DFT results

Formula  System  Theory  Remark  Ru 3d5/2 core-level binding energy relative to E_F (calibrated against one experimental peak) [eV]  Ru 3d5/2 BE shift from the substrate signal [eV]
bare Ru(0001)  surface Ru atom (bonded to 9 Ru, and to O and C of the adsorbate; level with the adsorbate-free surface's top heavy atom; one of 2 alike) beside the adsorbed product of the step W(CO)5* → W(CO)4* + CO* (earlier: W(CO)6 dissociates at its bond to CO), coverage 0.99 per nm²  PBEsol ΔSCF on r²SCAN+rVV10 geometries  its lab check passed, but had no case like this; the product may have lower forms  279.84  -0.16